{"formula": "OH-terminated amorphous HfO2 (6.7 OH nm⁻²)", "case": "reaction Hf(NMe2)4 → HfC8H24N4(H)* (in which the surface's O-H bond parts, with what it took from the surface in brackets; Hf(NMe2)4 = tetrakis(dimethylamido)hafnium) at a full inhibitor layer of dichlorodimethylsilane (bound by SiMe2Cl2 + H* → SiC2H6Cl* + HCl; 3.3 per nm²), less one molecule per cell,, 1.19 nm² supercell, gas pressure 10 Pa", "xc": "transition-state theory on rev-vdW-DF2//r2SCAN+rVV10", "remark": "not checked against measurements; a product has no bond to the surface, and might desorb; one patch of a glass that a learned potential made; the product can fall back, so it assumes a further step that takes 1 s; with estimated vibrations", "log10(r_net / s⁻¹) per site at 150 °C, competing reactions neglected": -17.8, "log10(r_net / s⁻¹) per site at 250 °C, competing reactions neglected": -18.3, "log10(r_net / s⁻¹) per site at 350 °C, competing reactions neglected": -18.7}
{"formula": "(101) face of α-cristobalite (SiO2) bearing 4.9 OCH3 groups per square nanometer", "case": "reaction OMe* + RuO4 → RuO4(OMe)* (bound by one of its O in the place of that OMe), 1.63 nm² supercell, gas pressure 10 Pa", "xc": "transition-state theory on ωB97M-V//r2SCAN+rVV10", "remark": "r2SCAN+rVV10 missed its lab check on sticking probabilities; its electronic state is in doubt; the product can fall back, so it assumes a further step that takes 1 s; with estimated vibrations", "log10(r_net / s⁻¹) per site at 150 °C, competing reactions neglected": -25.4, "log10(r_net / s⁻¹) per site at 250 °C, competing reactions neglected": -23.2, "log10(r_net / s⁻¹) per site at 350 °C, competing reactions neglected": -21.6, "log10(r_net / s⁻¹) per site at 450 °C, competing reactions neglected": -20.5}